Simulation summary

(110) superlattice composed of the perovskites SrTiO3 and LaAlO3, repeating sequence of 1 then 1 cation planes, unstressed cell | DFT-PBEsol (remark: not checked against measurements) | energy measured from the phase-separated perovskites 0.5 SrTiO3 + 0.5 LaAlO3 62.8 meV per formula unit